{"formula": "ordered B3Al0.5In0.5Sb3As", "sg": "No. 42", "xc": "MACE-MPA-0 (machine-learned potential)", "bulk modulus [GPa]": 96}
{"formula": "niobium diphosphide", "sg": "No. 12", "case": "(110) slab, 12.0 Å thin film", "xc": "DFT-HSE06", "calculated band gap [eV]": 0.00}
{"formula": "LaAu10Ag2", "sg": "P-1", "case": "Pb substituting for Ag, 1 in 4", "xc": "DFT-r2SCAN", "mean distance from the doped site to its 10 nearest neighbours [Å]": 3.103, "change in volume per atom [%]": 3.377}
{"formula": "RuCu3Al6", "sg": "No. 156", "case": "neutral vacant copper site (site 3 of 3), 40-atom supercell", "xc": "r2SCAN+rVV10+SOC", "density of states within about 0.4 eV of the Fermi level [states/eV per atom]": 0.226}
{"formula": "Ba2AuZn3", "sg": "No. 69", "case": "cadmium substituting for gold, on 1 of 4 sublattice sites", "xc": "DFT-r2SCAN", "substitution energy [eV]": 0.97}
{"formula": "MgZrZn2", "sg": "No. 225", "case": "(110) slab, 20.7 Å thin film", "xc": "DFT-r2SCAN", "work function [eV]": 4.37}
{"formula": "In4Al2NP5", "sg": "No. 6", "case": "cadmium substituting for aluminum (site 2 of 2), on 1 of 4 sublattice sites", "xc": "DFT (LDA)", "remark": "doubtful: it includes the strain energy of another functional's geometry", "substitution energy [eV]": 1.96}
{"formula": "Sn2Te3", "sg": "No. 166", "case": "neutral boron in an interstitial position, 35-atom supercell", "xc": "BEEF-vdW", "density of states within about 0.4 eV of the Fermi level [states/eV per atom]": 0.482}
{"formula": "VPt4", "sg": "No. 87", "case": "(110) slab, 4.3 Å thin film", "xc": "DFT-r2SCAN", "work function [eV]": 5.44}
{"formula": "MgPt2Zn2Ga2", "sg": "No. 166", "case": "neutral vacant gallium site, 28-atom supercell", "xc": "DFT-r2SCAN", "mean outward shift of the defect site's first shell of neighbours [Å]": 0.078, "largest shift of a host atom [Å]": 0.347}
{"formula": "CoAl6Si2", "sg": "No. 157", "xc": "M06-SX", "density of states within about 0.4 eV of the Fermi level [states/eV per atom]": 0.168}
{"formula": "Pd9SnPb2", "sg": "No. 164", "xc": "DFT-PBEsol", "volume [Å³/atom]": 16.2}